When a C_Si-C_O pair in α-quartz SiO₂ (charge 0) is calculated with r²SCAN, the net Bader charge of one oxygen atom located 4.1 Å from the centre of the defect is -1.61 e and the average net Bader charge of 2 oxygen atoms at a distance of 4.2 Å from the defect centre is -1.61 e.

When a surface O atom (bonded to 2 Hf, and to Si of the adsorbate; 0.1 Å above the adsorbate-free surface's top heavy atom) beside reacted SiH2(NHtBu)2 (split into C4H12NSi (on Hf and O) and C4H10N (on Hf)) on bare monoclinic HfO2(-111) (coverage 0.76 per nm²) is calculated with r²SCAN on r²SCAN+rVV10 geometries (remark: other products may be lower), the ground-state Bader charge of O is -1.51 e and the Bader charge on core-ionised O, counting the hole's positive charge is -0.88 e.